Calculations on cubic BAs (ε_biax = -2.4% in the (111) plane) with WC yield a m_h* (harmonic average over directions) of 0.239 m_0. With DFT (LDA), we obtain for RbLaS2 (space group R-3m) (on the lattice of KLaS2) (remark: doubtful) a m_h* (harmonic average over directions) of 0.681 m_0. With DFT-PBEsol, we obtain for cristobalite-type BPO4 (space group I-4) (remark: doubtful) a m_h* (harmonic average over directions) of 3.679 m_0. With DFT (LDA), we obtain for CaMg2Sb2 (space group P-3m1) (-0.5% biaxial strain in the (0001) plane) a m_h* (harmonic average over directions) of 0.204 m_0, an energy difference ΔE with respect to the unstrained lattice of 0.506 meV per atom and an average in-plane normal stress (+ tensile, − compressive) of -0.540 GPa. With DFT-PBE, we obtain for NaCl a m_h* (harmonic average over directions) of 1.289 m_0. Calculations on tetragonal BAl2As2Sb (space group I-4m2) with DFT-r2SCAN (remark: doubtful) yield a m_h* (harmonic average over directions) of 0.339 m_0. With rSCAN, we obtain for tetragonal TiSiC2 (space group P-4m2) (ε_biax = -1% in the (110) plane) a m_h* (harmonic average over directions) of 1.230 m_0, an energy difference ΔE with respect to the unstrained lattice of 1.654 meV per atom and an average in-plane normal stress (+ tensile, − compressive) of -2.186 GPa. Calculations on AlAs (ε_biax = +1.6% in the (111) plane) with DFT-PBEsol yield a m_h* (harmonic average over directions) of 0.220 m_0, an energy difference ΔE with respect to the unstrained lattice of 5.540 meV per atom and an average in-plane normal stress (+ tensile, − compressive) of 2.401 GPa.